{"formula": "amorphous SiBCN with 8 at.% H (Si28B24N54C8H10 model)", "case": "reaction B-C + HBr → B-Br + H-C of one molecule with one B-C bond, at one 1.61 Å bond picked for a low transition state and for a low product, with the attacked B bonded to 2 N and 1 C, and the leaving C to 4 B at angles of 109°, 111° and 118° to the bond, at the transition state", "xc": "r²SCAN+rVV10", "remark": "the glass is a bond-switching model", "Bader charge of the attacked B [e]": 1.96, "Bader charge of the leaving C [e]": -2.03, "Bader charge of the molecule's Br [e]": -0.32, "Bader charge of the transferred H [e]": 0.13}
{"formula": "amorphous sp²-bonded BN", "case": "reaction B-N + H2S → B-SH + H-N of one molecule with one B-N bond, at one 1.42 Å bond picked as typical, with the attacked B bonded to 3 N, and the leaving N to 3 B at angles of 102° and 115° to the bond, before the molecule comes", "xc": "r²SCAN+rVV10", "remark": "the glass is a bond-switching model", "Bader charge of the attacked B [e]": 2.28, "Bader charge of the leaving N [e]": -2.28}
{"formula": "BPSG dielectric containing three boron and two phosphorus atoms per 14 silicon atoms (represented by Si28B6P4O75)", "case": "reaction B-O + CH3OH → B-OCH3 + H-O of one molecule with one B-O bond, at one 1.36 Å bond picked as typical, with the attacked B bonded to 3 O, and the leaving O to 1 B and 1 Si at an angle of 124° to the bond, before the molecule comes", "xc": "r²SCAN+rVV10", "remark": "the glass is a bond-switching model", "Bader charge of the attacked B [e]": 2.43, "Bader charge of the leaving O [e]": -1.62}